DFT results

DFT (r2SCAN) run on tetragonal LiAgSO4 in #82, (100) surface, t_film = 10.1 Å finished: γ_surf = 0.37 J m-2
MEAM (force field) run on FeCoNi3 in Cmcm, (001) surface, 6.9 Å film finished: γ_surf = 2.09 J m-2
r2SCAN+SOC run on Ti2InN in R3m, (11-20) surface, 7.6 Å film (remark: doubtful: it includes the strain energy of another functional's geometry) finished: γ_surf = 1.90 J m-2
DFT (PBEsol) run on trigonal Sr2MgS3 in #164, (10-10) surface, t_film = 14.0 Å finished: γ_surf = 0.92 J m-2
r2SCAN+rVV10 run on orthorhombic SiGeO4 in #65, (010) surface, t_film = 12.3 Å (remark: doubtful: it includes the strain energy of another functional's geometry) finished: γ_surf = 1.54 J m-2
DFT (PBEsol) run on orthorhombic scandium(III) selenide (Sc2Se3) in #70, (001) surface, t_film = 22.8 Å finished: γ_surf = 0.50 J m-2
hybrid DFT (HSE06) run on tetragonal Ta2WC3 in #139, (001) surface, t_film = 19.8 Å (remark: doubtful: it includes the strain energy of another functional's geometry) finished: γ_surf = 1.35 J m-2
DFT-LDA run on HfPd4Zn5 in P4/mmm, (110) surface, 8.7 Å film (remark: doubtful: it includes the strain energy of another functional's geometry) finished: γ_surf = 1.88 J m-2
SOGGA run on trigonal Au7In6Sb2 in #164, (0001) surface, t_film = 18.7 Å (remark: doubtful: it includes the strain energy of another functional's geometry) finished: γ_surf = 0.45 J m-2
PET-OMat-S (machine-learned potential) run on LaY5Al4 in P4/mmm, (110) surface, 5.0 Å film finished: γ_surf = 0.90 J m-2
DFT-LDA run on Sc2SeS in P63/mmc, (11-20) surface, 7.3 Å film (remark: doubtful: it includes the strain energy of another functional's geometry) finished: γ_surf = 1.33 J m-2
hybrid DFT (HSE06) run on monoclinic Sc5AsSe5 in #12, (100) surface, t_film = 11.4 Å (remark: doubtful: it includes the strain energy of another functional's geometry) finished: γ_surf = 1.30 J m-2
hybrid DFT (HSE06) run on BaMgPtGe2 in I-4m2, (100) surface, 4.4 Å film (remark: doubtful: it includes the strain energy of another functional's geometry) finished: γ_surf = 0.69 J m-2
r2SCAN+rVV10+SOC run on monoclinic BaPt2Sb2 in #12, (110) surface, t_film = 14.3 Å (remark: doubtful: it includes the strain energy of another functional's geometry) finished: γ_surf = 0.82 J m-2
hybrid DFT (HSE06) run on Y4PdNi in C2/c, (001) surface, 7.7 Å film (remark: doubtful: it includes the strain energy of another functional's geometry) finished: γ_surf = 1.03 J m-2
PBEsol+SOC run on cubic TiMnFePt in #216, (110) surface, t_film = 4.2 Å (remark: doubtful) finished: γ_surf = 2.16 J m-2
hybrid DFT (HSE06) run on trigonal RuNi3Cu2 in #156, (11-20) surface, t_film = 6.3 Å (remark: doubtful: it includes the strain energy of another functional's geometry) finished: γ_surf = 1.69 J m-2
DFT (r2SCAN) run on IrGa2O6 in Pnnm, (001) surface, 12.5 Å film finished: γ_surf = 1.66 J m-2
PET-OMat-S (machine-learned potential) run on orthorhombic Cs2Pd3S4 in #69, (110) surface, t_film = 5.4 Å finished: γ_surf = 0.57 J m-2
DFT (r2SCAN) run on Ca2MgO3 in Immm, (001) surface, 9.8 Å film finished: γ_surf = 1.59 J m-2
r2SCAN+D3(BJ)-ATM run on Ti2C in Pnma, (100) surface, 14.9 Å film finished: γ_surf = 3.06 J m-2
HISS run on Mg3Ru in I4/mmm, (100) surface, 4.1 Å film (remark: doubtful: it includes the strain energy of another functional's geometry) finished: γ_surf = 0.84 J m-2
rVV10 run on hexagonal MgZnIn in #187, (11-20) surface, t_film = 13.9 Å (remark: doubtful: it includes the strain energy of another functional's geometry) finished: γ_surf = 0.51 J m-2
DFT (PBEsol) run on rhombohedral Al2AsSb in #166, (010) surface, t_film = 3.8 Å finished: γ_surf = 0.54 J m-2
PET-OMat-S (machine-learned potential) run on hexagonal Ni2Sn3 in #194, (0001) surface, t_film = 12.4 Å finished: γ_surf = 0.74 J m-2
HISS run on orthorhombic Ni6GaAl5 in #65, (010) surface, t_film = 18.3 Å (remark: doubtful: it includes the strain energy of another functional's geometry) finished: γ_surf = 1.87 J m-2
DFT (r2SCAN) run on double perovskite MgLa2PtO6, (010) surface, t_film = 11.3 Å finished: γ_surf = 1.60 J m-2
DFT (r2SCAN) run on hexagonal Hf6Sb2As in #189, (10-10) surface, t_film = 12.9 Å finished: γ_surf = 1.36 J m-2
MS-PBEl run on TaAu2Cu in P4mm, (110) surface, 8.1 Å film (remark: doubtful: it includes the strain energy of another functional's geometry) finished: γ_surf = 1.66 J m-2
DFT (PBEsol) run on rhombohedral FePt2Ni2 in #160, (11-20) surface, t_film = 5.3 Å finished: γ_surf = 2.38 J m-2
MACE-MPA-0 (machine-learned potential) run on tetragonal LaAgOSe in #129, (100) surface, t_film = 10.2 Å finished: γ_surf = 0.80 J m-2
HSE12 run on monoclinic Au4Ag5In in #12, (100) surface, t_film = 7.2 Å (remark: doubtful: it includes the strain energy of another functional's geometry) finished: γ_surf = 0.96 J m-2